A Cl atom (bonded to Sb, and to Cu of the surface; one of 2 alike) of intact adsorbed SbCl3 on bare Cu(111) (coverage 1.14 per nm²) was studied in r²SCAN+rVV10 (remark: at best metastable, as a reacted form is lower), where its bond length Cl-Sb equals 2.45 Å, its bond length Cl-Cu (to the surface) equals 2.55 Å and its height above the adsorbate-free surface's top heavy atom equals 2.6 Å.